{"formula": "TiSi2", "sg": "Fddd", "case": "randomly placed Sn atoms on Si sites, 2.9 per 100 lattice sites, or 4% of the Si sites", "xc": "PBEsol", "shortest distance from Sn to the nearest Sn [Å]": 2.74, "shortest distance from Sn to the nearest Ti [Å]": 2.61, "shortest distance from Sn to the nearest Si [Å]": 2.57, "shortest distance from Ti to the nearest Ti [Å]": 3.01, "shortest distance from Ti to the nearest Si [Å]": 2.48, "shortest distance from Si to the nearest Si [Å]": 2.43}